| Crystal | System | Method | Ionization energy of occupied level 7, counted from the highest, degenerate levels grouped [eV] | Ionization energy of occupied level 8, counted from the highest, degenerate levels grouped [eV] | Ionization energy of occupied level 9, counted from the highest, degenerate levels grouped [eV] | Ionization energy of occupied level 10, counted from the highest, degenerate levels grouped [eV] | Ionization energy of occupied level 11, counted from the highest, degenerate levels grouped [eV] | Ionization energy of occupied level 12, counted from the highest, degenerate levels grouped [eV] |
|---|---|---|---|---|---|---|---|---|
| gaseous Et2S2 | name: diethyl disulfide | G0W0@ωB97X-D3(BJ)//ωB97X-D3(BJ) | 13.5 | 14.0 | 15.0 | 15.6 | 16.1 | 18.4 |
| gaseous SiMe3(dmae) | name: (2-dimethylaminoethoxy)trimethylsilane | G0W0@ωB97X-D3(BJ)//ωB97X-D3(BJ) | 13.3 | 13.6 | 14.1 | 14.3 | 14.7 | 15.0 |